DFT results

compound & symmetry & functional & result \\
\hline
orthorhombic Cd$_{2}$O$_{3}$Zn & Imm2 & DFT (r2SCAN) & average electron effective mass 0.08 m₀ \\
orthorhombic OPdZr$_{3}$ & Cmcm & DFT (r2SCAN) & volume-normalized absorption cross section of a small nanosphere in water (400–700 nm) 16 μm²/μm³; volume-normalized absorption cross section of a small nanosphere in water (700–1350 nm) 4.3 μm²/μm³ \\